| Formula | Symmetry | Method | Enthalpy of formation [eV per atom] |
|---|---|---|---|
| MgSiS3 | C2/c | DFT-r2SCAN | -1.08 |
| rhombohedral Mg2YTaO6 | R3 | DFT-HSE06 | -3.15 |